First-principles data

wurtzite gallium(III) nitride, nearest-neighbor Li_Ga–In_Ga pair, charge 0, spin 1, about C1 symmetry, nucleus: Ga with 4 N at 1.93 to 1.95 Å, 3.32 Å from the atom with the most spin by PBEsol on HSE06 geometries (remark: the isotropic part lacks core polarization) → isotropic ⁶⁹Ga hyperfine coupling a -34.4 MHz, axial ⁶⁹Ga hyperfine coupling b (A∥ = a + 2b) -1.04 MHz